MgHg3SeTe3 (space group R3m, rhombohedral)
functional: GGA-PBEsol
theoretical E_gap (HOMO-LUMO): 0.000 eV

BeCdHgS3(11-20) surface (space group P3m1, trigonal), 5.8 Å thick
functional: HSE
valence band maximum below the vacuum level: 6.47 eV